Simulation summary

formula; symmetry; case; method; remark; result
interstitial Sn in amorphous Zr2Al2O7; -; q = +3, ensemble mean over amorphous models, lowest-energy site in each; r2SCAN; a learned potential made the glass; "atoms-in-molecules (AIM) charge on Sn 1.95 e; net spin moment 1 μB"
iridium dioxide; P4_2/mnm, tetragonal; vacancy-mediated migration of Sn, substitutional on the Ir site, paired with V_Ir; r2SCAN; a structure wasn't relaxed in its final electronic state; "tin Bader net charge in the minimum-energy state 2.61 e; magnetic moment of Sn in the lowest-energy state 0 μB; ground-state relaxation volume 0.6 Å3; shortest Sn–O interatomic distance in the most stable configuration 2.01 Å"
molybdenum disilicide; I4/mmm, tetragonal; brittle cleavage along a (001) sheet of Sn solutes occupying Si lattice sites, C11b structure, Sn sheet of 2.44 nm⁻² or 1 per 4 primitive surface cells, uncharged cell, fracture plane between atomic layers spaced 1.33 Å, Si outermost on each face, relaxed cleaved surface carrying the Sn; r2SCAN; -; "partial charge on tin from Bader analysis 0.24 e; nearest Sn–Mo separation 3.034 Å; Sn height above the topmost host atom 0.71 Å"